Simulation summary

Task: estimate the DFT-PBE result for monoclinic Pb2SnS2Se(010) surface (#8) (8.5 Å film).
Answer: mean distance to the nearest neighbour 2.735 Å, distance between the film's outermost nuclei 6.575 Å and shortest distance between two atoms 2.652 Å

Q: What does DFT (r2SCAN) give for the (001) surface of rock-salt BaO (Fm-3m) (13.7 Å film)?
A: The mean distance to the nearest neighbour is 2.654 Å, the distance between the film's outermost nuclei is 11.03 Å and the shortest distance between two atoms is 2.596 Å.

Q: What does DFT-PBEsol give for the (100) surface of CoNiCu (Imm2) (3.7 Å film)?
A: The mean distance to the nearest neighbour is 2.333 Å, the distance between the film's outermost nuclei is 2.463 Å and the shortest distance between two atoms is 2.141 Å.

Q: What does DFT-PBE give for tetragonal ordered Hf0.5Ti0.5O2(110) surface (#141) (7.2 Å film)?
A: The mean distance to the nearest neighbour is 1.879 Å, the distance between the film's outermost nuclei is 6.781 Å and the shortest distance between two atoms is 1.819 Å.

Task: estimate the DFT-PBEsol result for a (001)-oriented surface of monoclinic AgAl3 intermetallic (#12) (4.8 Å film).
Answer: mean distance to the nearest neighbour 2.618 Å, distance between the film's outermost nuclei 2.569 Å and shortest distance between two atoms 2.580 Å

Q: What does DFT-PBEsol give for the (100) surface of WGeSi (Ibam) (4.0 Å film)?
A: The mean distance to the nearest neighbour is 2.535 Å, the distance between the film's outermost nuclei is 2.726 Å and the shortest distance between two atoms is 2.455 Å.

Q: What does DFT-PBE give for a (001)-oriented surface of monoclinic platinum palladium silicide (PtPdSi2) (#11) (6.1 Å film)?
A: The mean distance to the nearest neighbour is 2.437 Å, the distance between the film's outermost nuclei is 4.910 Å and the shortest distance between two atoms is 2.407 Å.

Task: estimate the DFT-PBEsol result for monoclinic ordered PbSe0.8Te0.2(100) surface (#12) (12.6 Å film).
Answer: mean distance to the nearest neighbour 2.896 Å, distance between the film's outermost nuclei 11.18 Å and shortest distance between two atoms 2.807 Å

Q: What does DFT-PBEsol give for the (001) surface of Pt2Mo-type VNi2 (Immm) (3.8 Å film)?
A: The mean distance to the nearest neighbour is 2.495 Å, the distance between the film's outermost nuclei is 2.527 Å and the shortest distance between two atoms is 2.495 Å.

Q: What does DFT-PBEsol give for the (100) surface of In2Ga3As5 (I-4m2) (4.1 Å film)?
A: The mean distance to the nearest neighbour is 2.447 Å, the distance between the film's outermost nuclei is 3.141 Å and the shortest distance between two atoms is 2.393 Å.

Q: What does DFT-PBE give for a (010)-oriented surface of monoclinic Au3In2Bi intermetallic (#12) (8.1 Å film)?
A: The mean distance to the nearest neighbour is 2.931 Å, the distance between the film's outermost nuclei is 5.609 Å and the shortest distance between two atoms is 2.772 Å.

Task: estimate the DFT-PBE result for orthorhombic ordered W0.5Mo0.5(010) surface (#65) (6.7 Å film).
Answer: mean distance to the nearest neighbour 2.685 Å, distance between the film's outermost nuclei 4.358 Å and shortest distance between two atoms 2.664 Å

Task: estimate the DFT (r2SCAN) result for trigonal Al3As2Sb(11-20) surface (#156) (8.3 Å film).
Answer: mean distance to the nearest neighbour 2.469 Å, distance between the film's outermost nuclei 7.208 Å and shortest distance between two atoms 2.416 Å

Q: What does DFT-PBEsol give for a (110)-oriented surface of orthorhombic hafnium tin sulfide (HfSnS4) (#74) (5.1 Å film)?
A: The mean distance to the nearest neighbour is 2.399 Å, the distance between the film's outermost nuclei is 3.488 Å and the shortest distance between two atoms is 2.367 Å.

Task: estimate the DFT (r2SCAN) result for tetragonal KNa2AsO4(100) surface (#121) (11.5 Å film).
Answer: mean distance to the nearest neighbour 1.958 Å, distance between the film's outermost nuclei 10.34 Å and shortest distance between two atoms 1.673 Å

Q: What does DFT-PBE give for monoclinic ordered W0.5Mo0.5Si2(100) surface (#12) (12.2 Å film)?
A: The mean distance to the nearest neighbour is 2.577 Å, the distance between the film's outermost nuclei is 10.28 Å and the shortest distance between two atoms is 2.523 Å.

Q: What does DFT-PBE give for a (110)-oriented surface of cubic Li2LuIn intermetallic (#225) (9.6 Å film)?
A: The mean distance to the nearest neighbour is 2.909 Å, the distance between the film's outermost nuclei is 9.032 Å and the shortest distance between two atoms is 2.817 Å.

Q: What does DFT-PBEsol give for alpha-Ta2C(10-10) surface (#164) (13.4 Å film)?
A: The mean distance to the nearest neighbour is 2.151 Å, the distance between the film's outermost nuclei is 12.06 Å and the shortest distance between two atoms is 2.091 Å.

Q: What does DFT-PBEsol give for β-Nb2N(10-10) surface (#162) (13.7 Å film)?
A: The mean distance to the nearest neighbour is 2.111 Å, the distance between the film's outermost nuclei is 12.15 Å and the shortest distance between two atoms is 1.998 Å.

Task: estimate the DFT-PBE result for a (11-20)-oriented surface of trigonal niobium vanadium nitride (NbVN2) (#156) (7.8 Å film).
Answer: mean distance to the nearest neighbour 1.910 Å, distance between the film's outermost nuclei 6.535 Å and shortest distance between two atoms 1.830 Å

Q: What does DFT-PBEsol give for the (100) surface of Bi2O2S (I4/mmm) (7.6 Å film)?
A: The mean distance to the nearest neighbour is 2.285 Å, the distance between the film's outermost nuclei is 6.107 Å and the shortest distance between two atoms is 2.096 Å.

Task: estimate the DFT-PBEsol result for rutile-type ZrO2(001) surface (8.1 Å film).
Answer: mean distance to the nearest neighbour 2.004 Å, distance between the film's outermost nuclei 6.420 Å and shortest distance between two atoms 1.951 Å

Q: What does DFT-PBEsol give for a (110)-oriented surface of tetragonal potassium indium sulfide (KInS2) (#122) (7.6 Å film)?
A: The mean distance to the nearest neighbour is 2.559 Å, the distance between the film's outermost nuclei is 6.205 Å and the shortest distance between two atoms is 2.310 Å.

Task: estimate the DFT-PBE result for orthorhombic PdNiGeSi(100) surface (#31) (5.2 Å film).
Answer: mean distance to the nearest neighbour 2.333 Å, distance between the film's outermost nuclei 3.518 Å and shortest distance between two atoms 2.264 Å

Q: What does DFT-PBE give for the (010) surface of In2GaAlSb4 (Cm) (11.4 Å film)?
A: The mean distance to the nearest neighbour is 2.733 Å, the distance between the film's outermost nuclei is 9.795 Å and the shortest distance between two atoms is 2.663 Å.

Task: estimate the DFT-PBE result for a (001) film of SnO2 (about 8 Å thick, with Si for the outermost Sn).
Answer: mean distance to the nearest neighbour 1.832 Å, height between the outermost atoms 6.388 Å and distance from a replaced site to the nearest atom of the rest of the film 1.668 Å

Task: estimate the DFT-PBEsol result for a (10-10)-oriented surface of hexagonal hafnium nitride (HfN) (#194) (10.8 Å film).
Answer: mean distance to the nearest neighbour 2.206 Å, distance between the film's outermost nuclei 9.483 Å and shortest distance between two atoms 2.162 Å

Q: What does DFT-PBE give for monoclinic ordered Mg0.5Zn0.5(001) surface (#12) (9.2 Å film)?
A: The mean distance to the nearest neighbour is 2.758 Å, the distance between the film's outermost nuclei is 7.529 Å and the shortest distance between two atoms is 2.655 Å.

Q: What does DFT-PBEsol give for a (001)-oriented surface of orthorhombic lanthanum titanium germanide (LaTiGe2) (#63) (4.1 Å film)?
A: The mean distance to the nearest neighbour is 2.677 Å, the distance between the film's outermost nuclei is 2.298 Å and the shortest distance between two atoms is 2.537 Å.

Q: What does DFT-PBEsol give for a (100)-oriented surface of tetragonal strontium scandium vanadium oxide (Sr2ScVO6) (#87) (8.3 Å film)?
A: The mean distance to the nearest neighbour is 1.967 Å, the distance between the film's outermost nuclei is 7.649 Å and the shortest distance between two atoms is 1.699 Å.

Task: estimate the r²SCAN+rVV10 result for a freestanding sheet of orthorhombic ordered W0.25Mo0.75O3 (#38) (1 layer).
Answer: mean distance to the nearest neighbour 1.794 Å, height between the outermost atoms 6.363 Å, lattice constant a 3.749 Å and lattice constant b 7.440 Å

Q: What does DFT-PBE give for a (11-20)-oriented surface of rhombohedral tin lead germanide (SnPbGe2) (#160) (8.9 Å film)?
A: The mean distance to the nearest neighbour is 2.715 Å, the distance between the film's outermost nuclei is 7.600 Å and the shortest distance between two atoms is 2.670 Å.